Simulation summary

## gaseous Zr(N(CH3)2)3Cp, 10 Pa in a N₂ background of 100 Pa
unimolecular rate theory on ωB97M(2)//PBE0-D3(BJ) results
remark: the same calculation in ωB97M-V missed its lab check on main-group rates
base-10 logarithm of the total one-step unimolecular dissociation rate in s⁻¹ at 100 °C: -9.7
base-10 logarithm of the total one-step unimolecular dissociation rate in s⁻¹ at 200 °C: -3.7
base-10 logarithm of the total one-step unimolecular dissociation rate in s⁻¹ at 300 °C: 0.2
base-10 logarithm of the total one-step unimolecular dissociation rate in s⁻¹ at 400 °C: 2.3
thermal decomposition temperature, defined by k = 0.01 s⁻¹ for total one-step unimolecular decomposition: 240 °C

## gaseous RhO2, 10 Pa in 100 Pa of N2
unimolecular rate theory on r²SCAN-D4//PBE0-D3(BJ) results
remark: the same calculation in ωB97M-V missed its lab check on main-group rates
base-10 logarithm of the total one-step unimolecular dissociation rate in s⁻¹ at 100 °C: -42.8
base-10 logarithm of the total one-step unimolecular dissociation rate in s⁻¹ at 200 °C: -31.8
base-10 logarithm of the total one-step unimolecular dissociation rate in s⁻¹ at 300 °C: -24.7
base-10 logarithm of the total one-step unimolecular dissociation rate in s⁻¹ at 400 °C: -19.7

## gaseous AlH(N(CH3)2)2, 10 Pa in a N₂ background of 100 Pa
unimolecular rate theory on r²SCAN-D4//PBE0-D3(BJ) results
remark: the same calculation in ωB97M-V missed its lab check on main-group rates
base-10 logarithm of the total one-step unimolecular dissociation rate in s⁻¹ at 100 °C: -9.6
base-10 logarithm of the total one-step unimolecular dissociation rate in s⁻¹ at 200 °C: -4.8
base-10 logarithm of the total one-step unimolecular dissociation rate in s⁻¹ at 300 °C: -1.6
base-10 logarithm of the total one-step unimolecular dissociation rate in s⁻¹ at 400 °C: 0.6
thermal decomposition temperature, defined by k = 0.01 s⁻¹ for total one-step unimolecular decomposition: 285 °C

## gaseous Ta(N(CH3)2)5, 10 Pa in a N₂ background of 100 Pa
unimolecular rate theory on PBE0-D3(BJ) results
remark: the same calculation in ωB97M-V missed its lab check on main-group rates
base-10 logarithm of the total one-step unimolecular dissociation rate in s⁻¹ at 100 °C: -4.1
base-10 logarithm of the total one-step unimolecular dissociation rate in s⁻¹ at 200 °C: -0.3
base-10 logarithm of the total one-step unimolecular dissociation rate in s⁻¹ at 300 °C: 2.2
base-10 logarithm of the total one-step unimolecular dissociation rate in s⁻¹ at 400 °C: 3.9
thermal decomposition temperature, defined by k = 0.01 s⁻¹ for total one-step unimolecular decomposition: 150 °C

## gaseous cyclo[CH2CH2CH2CH2CH2CH2CHCH], 10 Pa in a N₂ background of 100 Pa
unimolecular rate theory on ωB97M-V//PBE0-D3(BJ) results
remark: this method missed its lab check on main-group rates; faster routes may be missing
base-10 logarithm of the total one-step unimolecular dissociation rate in s⁻¹ at 100 °C: -26.5
base-10 logarithm of the total one-step unimolecular dissociation rate in s⁻¹ at 200 °C: -18.2
base-10 logarithm of the total one-step unimolecular dissociation rate in s⁻¹ at 300 °C: -12.7
base-10 logarithm of the total one-step unimolecular dissociation rate in s⁻¹ at 400 °C: -8.9
thermal decomposition temperature, defined by k = 0.01 s⁻¹ for total one-step unimolecular decomposition: 680 °C

## gaseous SiCl2(CH3)2, 10 Pa in a N₂ background of 100 Pa
unimolecular rate theory on r²SCAN-D4//PBE0-D3(BJ) results
remark: the same calculation in ωB97M-V missed its lab check on main-group rates; faster routes may be missing
base-10 logarithm of the total one-step unimolecular dissociation rate in s⁻¹ at 100 °C: -29.2
base-10 logarithm of the total one-step unimolecular dissociation rate in s⁻¹ at 200 °C: -20.0
base-10 logarithm of the total one-step unimolecular dissociation rate in s⁻¹ at 300 °C: -13.7
base-10 logarithm of the total one-step unimolecular dissociation rate in s⁻¹ at 400 °C: -9.0
thermal decomposition temperature, defined by k = 0.01 s⁻¹ for total one-step unimolecular decomposition: 630 °C

## gaseous Al(CH3CH(CH2)CH3)Br2, 10 Pa in a N₂ background of 100 Pa
unimolecular rate theory on CCSD(T)//PBE0-D3(BJ) results
remark: the same calculation in ωB97M-V missed its lab check on main-group rates
base-10 logarithm of the total one-step unimolecular dissociation rate in s⁻¹ at 100 °C: -5.0
base-10 logarithm of the total one-step unimolecular dissociation rate in s⁻¹ at 200 °C: -1.3
base-10 logarithm of the total one-step unimolecular dissociation rate in s⁻¹ at 300 °C: 1.1
base-10 logarithm of the total one-step unimolecular dissociation rate in s⁻¹ at 400 °C: 2.8
thermal decomposition temperature, defined by k = 0.01 s⁻¹ for total one-step unimolecular decomposition: 180 °C

## gaseous Ta(CH3)3Cl2, 10 Pa in a N₂ background of 100 Pa
unimolecular rate theory on ωB97M-V//PBE0-D3(BJ) results
remark: this method missed its lab check on main-group rates; faster routes may be missing
base-10 logarithm of the total one-step unimolecular dissociation rate in s⁻¹ at 100 °C: -10.3
base-10 logarithm of the total one-step unimolecular dissociation rate in s⁻¹ at 200 °C: -5.1
base-10 logarithm of the total one-step unimolecular dissociation rate in s⁻¹ at 300 °C: -1.8
base-10 logarithm of the total one-step unimolecular dissociation rate in s⁻¹ at 400 °C: 0.7
thermal decomposition temperature, defined by k = 0.01 s⁻¹ for total one-step unimolecular decomposition: 290 °C

## gaseous Zn(C2H5)Br, 10 Pa in a N₂ background of 100 Pa
unimolecular rate theory on CCSD(T)//PBE0-D3(BJ) results
remark: the same calculation in ωB97M-V missed its lab check on main-group rates
base-10 logarithm of the total one-step unimolecular dissociation rate in s⁻¹ at 100 °C: -17.3
base-10 logarithm of the total one-step unimolecular dissociation rate in s⁻¹ at 200 °C: -10.8
base-10 logarithm of the total one-step unimolecular dissociation rate in s⁻¹ at 300 °C: -6.7
base-10 logarithm of the total one-step unimolecular dissociation rate in s⁻¹ at 400 °C: -3.7
thermal decomposition temperature, defined by k = 0.01 s⁻¹ for total one-step unimolecular decomposition: 475 °C

## gaseous Al(dmap)I2, 10 Pa in 100 Pa of N2, dmap: 1-dimethylamino-2-propoxide
unimolecular rate theory on PBE0-D3(BJ) results
remark: the same calculation in ωB97M-V missed its lab check on main-group rates
base-10 logarithm of the total one-step unimolecular dissociation rate in s⁻¹ at 100 °C: -22.2
base-10 logarithm of the total one-step unimolecular dissociation rate in s⁻¹ at 200 °C: -14.1
base-10 logarithm of the total one-step unimolecular dissociation rate in s⁻¹ at 300 °C: -8.4
base-10 logarithm of the total one-step unimolecular dissociation rate in s⁻¹ at 400 °C: -4.2
thermal decomposition temperature, defined by k = 0.01 s⁻¹ for total one-step unimolecular decomposition: 470 °C

## gaseous CH3C(NH)NH2, 10 Pa in 100 Pa of N2
unimolecular rate theory on ωB97M-V//PBE0-D3(BJ) results
remark: this method missed its lab check on main-group rates; faster routes may be missing
base-10 logarithm of the total one-step unimolecular dissociation rate in s⁻¹ at 100 °C: -24.3
base-10 logarithm of the total one-step unimolecular dissociation rate in s⁻¹ at 200 °C: -16.4
base-10 logarithm of the total one-step unimolecular dissociation rate in s⁻¹ at 300 °C: -11.2
base-10 logarithm of the total one-step unimolecular dissociation rate in s⁻¹ at 400 °C: -7.6
thermal decomposition temperature, defined by k = 0.01 s⁻¹ for total one-step unimolecular decomposition: 645 °C

## gaseous SiCl3CH3, 10 Pa in a N₂ background of 100 Pa
unimolecular rate theory on r²SCAN-D4//PBE0-D3(BJ) results
remark: the same calculation in ωB97M-V missed its lab check on main-group rates
base-10 logarithm of the total one-step unimolecular dissociation rate in s⁻¹ at 100 °C: -31.6
base-10 logarithm of the total one-step unimolecular dissociation rate in s⁻¹ at 200 °C: -21.2
base-10 logarithm of the total one-step unimolecular dissociation rate in s⁻¹ at 300 °C: -14.3
base-10 logarithm of the total one-step unimolecular dissociation rate in s⁻¹ at 400 °C: -9.5
thermal decomposition temperature, defined by k = 0.01 s⁻¹ for total one-step unimolecular decomposition: 685 °C